First-principles data

PBEsol gives Si: the Si(001) surface with 2 As and 4 H added, structure d6bb8d a ΔE vs. initial structure of -1.72 eV.